First-principles data

AlPt (P2_13), isolated [111] wire in vacuum, 1.09 nm in diameter,, longitudinal transport at 300 K, one 54-atom Al27Pt27 unit per period by DFT (r2SCAN) (remark: not checked against measurements; partly reconstructed from the ideal cut; the k-mesh may miscount a channel) -> ballistic Landauer conductance 3.35 G₀, conductance per unit cross-section in the ballistic limit 0.280 ×10¹⁵ S/m², ballistic G/A as a fraction of the bulk value 1.39, bulk-normalized conductivity (CRTA, same τ as bulk) 0.488
SrI⁺ formation from gas-phase SrI2 (e⁻ + SrI2 → SrI⁺ + I + 2e⁻) by PBE0-D3(BJ)//ωB97X-D3(BJ) (remark: not checked against measurements) -> thermodynamic threshold energy at 0 K 9.22 eV
surface reaction RhCl3(ads) + Al(ads) → RhCl2(ads) + AlCl(ads) on Al/Rh-terminated RhAl(110) by harmonic transition-state theory on optB88-vdW//rev-vdW-DF2 (remark: the same calculation in rev-vdW-DF2 missed its lab check on barriers; no saddle was found on the path) -> base-10 logarithm of the per-site reverse rate constant in s⁻¹ at 300 °C and unit coverages -2.2
Si(100)-(2×1):H with one H on each dimer atom, etch step H2O2(g) → H2O (near the surface, with no covalent bond to it) + O (on a further Si and a further Si), with the surface's Si-Si parted (the first reaction of H2O2 near the Si-Ge back bond of (*Ge)2(*SiH)SiH; Ge in place of two of the site's Si neighbours), 1.18 nm² surface cell by HSE06-D3(BJ)//r²SCAN+rVV10 (remark: r2SCAN+rVV10 missed its lab check on barriers; another bond may react more easily) -> activation energy Ea, referenced to the adsorbed state 1.15 eV, transition-state energy relative to the separated reactants 0.88 eV, Ea,rev 5.67 eV, overall barrier (largest rise from any state to a later one) 1.15 eV
low-density a-InGaZnO4 (ρ = 5.24 g/cm³), In atom (bonded to 6 O at 2.08 to 2.28 Å), pristine structure from quench run 2 by HSE06 on r²SCAN geometries (remark: such values missed their lab check, which had only other elements; a learned potential made the glass) -> C_Q(¹¹⁵In) -167 MHz
cleavage of the Si–N bond of the silicon nitride cluster model Si(OH)3-N(SiH3)2 by HF in aqueous solution, associative pathway, 3 additional explicit waters, etchant concentration 1 mol/L by DLPNO-CCSD(T)/CBS//B3LYP-D4 plus ωB97M-V/SMD solvation (remark: this method missed its lab check; the change with temperature is unreliable; ωB97M-V's Si-N barriers are far below those from measured etch rates) -> per-bond log10 TST rate (rate in s⁻¹) for 1 M etchant at T = 80 °C 0.0
bare Ru(0001), ordered monolayer of the thiol C11H24OS (R-SH → RS* + ½ H2, R = 11-hydroxyundecyl), 5.29 molecules per nm², 1 per cell by rev-vdW-DF2 -> number of gauche defects in the tails 0 per cell, avg. no. of bonds to substrate 3 per molecule, average length of the bonds between the molecule's sulfur and surface ruthenium 2.34 Å
alpha-Al2O3, C at an interstitial site (C(i)), spin magnetic moments of 0 and 1 μB in charge states +4 and +3, respectively, metastable in charge state +4 by DD-r²SCAN (remark: the same atoms are lower as another defect; an unsure charge correction; such values missed their lab check) -> vertical emission energy for radiative capture of an electron by the defect in charge state +4 4.83 eV, vertical absorption energy for exciting an electron from the defect at charge +3 to the conduction band 9.59 eV, vertical luminescence energy for valence-band hole capture, initial defect charge +3 0.56 eV, vertical valence-band-to-defect transition energy, initial charge +4 5.32 eV
H:Si0.5Ge0.5(100)-(2×1) with both atoms of every dimer singly H-terminated, surface Si atom (bonded to H, Si and Ge, and to O of the adsorbate; level with the adsorbate-free surface's top heavy atom) beside reacted AlMe2(OiPr) (inserted into a surface Ge-Si bond), surface coverage 0.82 nm⁻² by r²SCAN ΔSCF on r²SCAN+rVV10 geometries (remark: its lab check passed, but had no case like this; one random arrangement of the alloy; other products may be lower) -> Si 2p3/2 core ionization energy (relative to the vacuum level of the surface with no adsorbate, calibrated using one experimental peak) 105.30 eV, ΔEB(Si 2p3/2) relative to the substrate line 1.34 eV, initial-state component of the Si 2p3/2 binding energy shift with respect to the substrate line 0.81 eV, ΔBE_final(Si 2p3/2) vs. substrate peak 0.53 eV
slab model of the orthorhombic Pca21 HfO2 (100) surface (free-standing, 6 cation layers), polar axis c, 1×2 cell, bare, doped with 1 Si for Hf per 51 Å² cell, dopants in the outermost cation layer by r²SCAN+rVV10 (remark: not checked against measurements; the doped film is only metastable) -> reaction energy for Si doping from alpha-cristobalite, expelling monoclinic-phase HfO2 -0.104 eV per Si, change in the vacuum level difference across the slab relative to the undoped slab (surface closer to the dopants minus surface farther away) -0.04 eV
Gd,Sc-codoped polar orthorhombic (Pca2_1) Hf0.5Zr0.5O2 with Gd on 3.12% and Sc on 3.12% of the cation sites and compensating vacancies on 1.56% of the O sites, unstressed, one Hf15Zr15GdScO63 special quasi-random structure, single-domain, long axis labelled 1, positive 3 along the polarization relative to the fluorite parent phase by r²SCAN+rVV10 -> frozen-ion piezoelectric stress coefficient e33 0.59 C/m2, relaxed-ion minus clamped-ion piezoelectric constant e33 -2.06 C/m2, elastic stiffness coefficient C33, clamped-ion contribution 432 GPa
RuCl3⁺ formation from gas-phase RuOCl3 (e⁻ + RuOCl3 → RuCl3⁺ + O + 2e⁻) by B2GP-PLYP-D3(BJ)//ωB97X-D3(BJ) (remark: not checked against measurements) -> thermodynamic threshold energy at 0 K 13.88 eV
non-polar orthorhombic (Pbcn) HfO2 with Be on 6.25% of the cation sites and compensating vacancies on 3.12% of the O sites, stress-free, one quasi-random Hf30Be2O62 cell by DFT (r2SCAN) (remark: not checked against measurements) -> computed energy band gap (counting any defect levels) 4.70 eV
gas-phase reaction In(MeCp) → In + MeCp by ωB97M-V//PBE0-D3(BJ) (remark: not checked against measurements; spin-orbit coupling is treated only roughly) -> bond dissociation enthalpy (BDE) at 298 K 293.8 kJ/mol, ΔG_rxn at 298 K and 1 bar 253 kJ/mol, ΔG_rxn at 500 K and 1 bar 226 kJ/mol, ΔG_rxn at 700 K and 1 bar 199 kJ/mol
ferroelectric orthorhombic HfO2, Cu at an interstitial site (Cu(i)) by DFT (r2SCAN) -> Bader charge of the Cu atom in charge state +3 1.18 e, Bader charge of the Cu atom in charge state +2 1.03 e, Bader charge of the Cu atom in charge state +1 0.66 e, Bader charge of the Cu atom in charge state -1 -0.09 e
an isolated pair of neutral Ca atoms, lowest electronic state found, spin-unrestricted by scalar-relativistic r²SCAN -> mean-square total spin ⟨S²⟩ at a distance of 3 Å 1.16, mean-square total spin ⟨S²⟩ at a distance of 3.25 Å 1.17, mean-square total spin ⟨S²⟩ at a distance of 3.5 Å 0.16, mean-square total spin ⟨S²⟩ at a distance of 3.75 Å 0.11